Calculated properties

1. monoclinic Na3 Pu1 Se6 V2 [C2/m]: r²SCAN shifted to the HSE06 gap n(589 nm) 1.23
2. monoclinic Ge1 K1 O5 W1 [C2/c]: r²SCAN+U shifted to the HSE06 gap direct contribution to the absorption coefficient at 589 nm 4.5 per μm
3. rhombohedral As1 Ba2 Sr1 [R3m]: r²SCAN+rVV10 electric field gradient Vzz at Sr 0.57 ×10²¹ V/m², Sr quadrupolar asymmetry parameter ηQ 0.00, absolute value of the nuclear quadrupole coupling constant of strontium 4.19 MHz, maximum strontium nuclear quadrupole resonance (NQR) frequency 0.698 MHz, electric field gradient Vzz at As 3.75 ×10²¹ V/m², As quadrupolar asymmetry parameter ηQ 0.00
4. monoclinic ordered Hf0.5Ti0.5I3 [C2/m]: r²SCAN with spin–orbit coupling mL(Ti) with the spin axis along [0.03 0 1] -0.017 Bohr magnetons
5. a-Nb0.6Hf0.4O2.3 in contact with silicon: r²SCAN with hybrid band edges (remark: a learned potential made the glass; this method failed its lab check) electron tunneling barrier 0.20 eV
6. tetragonal Au1 Ba2 Pd4 Sn3 [P-4m2]: DFT-r2SCAN absolute value of the nuclear quadrupole coupling constant of gold 174 MHz, maximum gold nuclear quadrupole resonance (NQR) frequency 87.0 MHz
7. tetragonal Cu2 S4 V1 [P-42m]: r²SCAN+rVV10 ΔEf -0.59 eV atom⁻¹
8. tetragonal Ba1 Dy2 O5 Pd1 [P4/mbm], K on the Ba site, under the most favorable growth conditions for the defect: r²SCAN with HSE06 band edges (remark: further charges may be stable) defect formation energy ΔHD,q (q = 0, EF = EV) 0.97 eV
9. amorphous Al3NO3, Ag interstitial defect, averaged over sites: DFT-HSE06 (remark: this method failed its lab check in oxides; a learned potential made the glass) donor level (+/0) above Ev 3.80 eV, donor level (+/0) below Ec 0.77 eV, acceptor level (0/−) above Ev 3.47 eV, acceptor level (0/−) below Ec 1.10 eV, transition level (+/−) above Ev 3.64 eV, transition level (+/−) below Ec 0.94 eV
10. baddeleyite (ZrO2), Ca-N pair (Ca_{Zr}–N_{O}): DFT-HSE06 (remark: the host may rearrange around Ca_Zr–N_O(0); the host may rearrange around Ca_Zr(0)) binding energy of the complex (neutral pair from neutral constituents, positive means attraction) 2.67 eV
11. tetragonal Au2 Ba1 O4 [I41/a], Y on the Ba site, in equilibrium with the competing phases the host would decompose into: r²SCAN with HSE06 band edges (remark: further charges may be stable) defect formation energy ΔHD,q (q = +1, EF = EV) 0.06 eV
12. Cr2P [P-62m]: r²SCAN with spin–orbit coupling magnetocrystalline anisotropy K 0.51 MJ/m³, magnetocrystalline anisotropy (MCA) 0.062 meV per magnetic atom, anisotropy field Ba 4.6 T, hardness parameter κ 2.87, theoretical limit of the magnetic energy product (BH)_max 15 kJ/m³
13. tetragonal Cu1 Ga2 Ir4 Ni1 [P4/mmm]: DFT-r2SCAN electric field gradient Vzz at Ir 3.56 ×10²¹ V/m², Ir quadrupolar asymmetry parameter ηQ 0.57
14. orthorhombic Ag1 C4 Sc6 [Cmcm]: DFT-r2SCAN net magnetic moment μ 0.00 μB/atom
15. monoclinic Ni1 Pt5 [C2/m]: r²SCAN with spin–orbit coupling magnetocrystalline anisotropy K 0.63 MJ/m³, magnetocrystalline anisotropy (MCA) 0.35 meV per magnetic atom, anisotropy field Ba 4.7 T, hardness parameter κ 2.66, theoretical limit of the magnetic energy product (BH)_max 22 kJ/m³
16. rhombohedral Au1 La6 Rh1 Ru2 [R3], Mössbauer hyperfine parameters of 197Au: DFT-r2SCAN quadrupole splitting ΔEQ of Au -1.79 mm/s, electric field gradient Vzz at Au -16.9 ×10²¹ V/m², Au quadrupolar asymmetry parameter ηQ 0.00